DFT results

hydrolytic Si–N scission by the acid H3O⁺(aq) in a Si(NH2)F2-NHSiH3 cluster representing silicon nitride, microsolvated by 3 extra waters, 1 mol/L etchant, associative route by ωB97M-V/SMD//B3LYP-D4 (remark: this method missed its lab check) -> electronic energy of the reactant complex relative to the isolated reactants -38.0 kJ/mol, electronic energy of the first transition state (Si-O bond formation) relative to the separated reactants -23.9 kJ/mol, electronic energy ΔE of the first intermediate (an adduct) with the separated reactants as zero -83.8 kJ/mol, electronic energy of the second saddle point (H transfer) relative to the separated-reactant asymptote -81.3 kJ/mol, ΔE_elec of INT2 (adduct) vs. separated reactants -94.4 kJ/mol, ΔE_elec of the third TS (2 H transfers) relative to the isolated reactants -78.9 kJ/mol
N on O's site in amorphous In-Ga oxide (In:Ga = 2:1), mean over sites by HSE (remark: a learned potential made the glass; not checked against measurements, and a related check on crystals missed) -> E(+/-) - E_VBM 1.93 eV
Mo(Pd) Σ3 (112)/[1-10] symmetric tilt grain boundary, bcc Mo host with Pd at the boundary, 1 solute atom per 0.73 nm² by r²SCAN (remark: this method missed its lab check) -> impurity segregation energy from substitutional solution in bulk molybdenum, energetically most favourable site (negative if bound) -0.52 eV
amorphous Ga-Zn oxide (Ga:Zn = 1:2), O atom (bonded to 4 Zn at 2.01 to 2.04 Å), defect-free, quenched sample 1 by HSE06 on r2SCAN geometries (remark: such values missed their lab check; a learned potential made the glass) -> ¹⁷O C_Q 3.75 MHz